Computed values

tetragonal magnesium indium tin arsenide (MgIn<sub>2</sub>SnAs<sub>4</sub>) [I-42m], +1.5% equibiaxial strain in (001), other strain components zero / DFT (LDA) / energy relative to the unstrained structure 4.367 meV/atom / mean biaxial stress (tension positive) 1.729 GPa
beta-Si3N4 [P63/m], +1.12% shear strain between [0001] and [11-20] / PET-OMAD-S (machine-learned potential) / wavenumber of the lowest-lying optical phonon at the Brillouin zone centre (negative if imaginary) 171.9 cm-1